First-principles data

Calculations on CH3CH(CH3)OH adsorbed on Ir(111) precovered with hexafluoroacetylacetonate at 1.9 per nm² (1.61 nm² cell, hfac: hexafluoroacetylacetonate) with rev-vdW-DF2 yield a minimum adsorbate–surface O–Ir distance of 2.17 Å, a max. C-C bond length (adsorbate) of 1.52 Å and a C–O bond length in the adsorbate of 1.49 Å.